First-principles data

We ran DFT-PBE on α-silicon nitride (+0.8% isotropic strain within the (11-20) plane) and found that its energy difference ΔE with respect to the unstrained lattice is 1.851 meV atom⁻¹ and its half-trace of the in-plane stress tensor (compression negative) is 3.505 GPa.
We ran DFT (LDA) on bct tin [I4/mmm] (+2.4% isotropic strain within the (110) plane) (remark: doubtful) and found that its energy difference ΔE with respect to the unstrained lattice is 5.745 meV atom⁻¹.